Simulation summary

We ran DFT-r2SCAN on Ba3Rh3In (Cmcm) and found that its interband ε2 (3 eV) is 13 and its interband ε2 (5 eV) is 3.4.
When monoclinic AlPt₃Hf (No. 12) is calculated with DFT-r2SCAN, the interband ε2 (3 eV) is 13 and the interband ε2 (5 eV) is 12.
We ran DFT-r2SCAN on tetragonal Bi₂Pd₉Sc (No. 123) and found that its interband ε2 (0.5 eV) is 42, its interband ε2 (0.75 eV) is 58, its interband ε2 (1 eV) is 41, its interband ε2 (1.25 eV) is 34, its interband ε2 (1.5 eV) is 32 and its interband ε2 (2 eV) is 33.
We ran r²SCAN+rVV10 on monoclinic SnLa₄AsTe₂ (No. 10) and found that its interband ε2 (0.5 eV) is 1.5, its interband ε2 (0.75 eV) is 1.7, its interband ε2 (1 eV) is 3.9, its interband ε2 (1.25 eV) is 7.6, its interband ε2 (1.5 eV) is 8.1 and its interband ε2 (2 eV) is 6.5.
We ran DFT-r2SCAN on cubic Sn₄Pd₄Ca₃ (No. 217) and found that its interband ε2 (3 eV) is 8.7 and its interband ε2 (5 eV) is 5.3.
We ran DFT-r2SCAN on cubic AlAu₆Sr₂ (No. 225) and found that its interband ε2 (0.5 eV) is 16, its interband ε2 (0.75 eV) is 27, its interband ε2 (1 eV) is 30, its interband ε2 (1.25 eV) is 34, its interband ε2 (1.5 eV) is 29 and its interband ε2 (2 eV) is 19.
We ran DFT-r2SCAN on rhombohedral Sn₂Pd₄MgLa (No. 166) and found that its interband ε2 (0.5 eV) is 62, its interband ε2 (0.75 eV) is 33, its interband ε2 (1 eV) is 28, its interband ε2 (1.25 eV) is 19, its interband ε2 (1.5 eV) is 10 and its interband ε2 (2 eV) is 6.9.
We ran DFT-r2SCAN on tetragonal RhPt₂Sb (No. 123) and found that its interband ε2 (0.5 eV) is 26, its interband ε2 (0.75 eV) is 27, its interband ε2 (1 eV) is 18, its interband ε2 (1.25 eV) is 15, its interband ε2 (1.5 eV) is 22 and its interband ε2 (2 eV) is 40.
When orthorhombic Mn₂EuO₅ (No. 55) is calculated with r²SCAN+U, the interband ε2 (0.5 eV) is 2.4, the interband ε2 (0.75 eV) is 2.2, the interband ε2 (1 eV) is 1.7, the interband ε2 (1.25 eV) is 1.1, the interband ε2 (1.5 eV) is 0.89 and the interband ε2 (2 eV) is 1.9.
When tetragonal ZnRhSrGe₂ (No. 119) is calculated with DFT-r2SCAN, the interband ε2 (3 eV) is 12 and the interband ε2 (5 eV) is 7.6.
When orthorhombic Pt₂IrRh₂ (No. 71) is calculated with DFT-r2SCAN, the interband ε2 (0.5 eV) is 296, the interband ε2 (0.75 eV) is 126, the interband ε2 (1 eV) is 70, the interband ε2 (1.25 eV) is 49, the interband ε2 (1.5 eV) is 39 and the interband ε2 (2 eV) is 28.
When monoclinic PdMgP (No. 11) is calculated with DFT-r2SCAN, the interband ε2 (0.5 eV) is 52, the interband ε2 (0.75 eV) is 30, the interband ε2 (1 eV) is 19, the interband ε2 (1.25 eV) is 19, the interband ε2 (1.5 eV) is 12 and the interband ε2 (2 eV) is 6.3.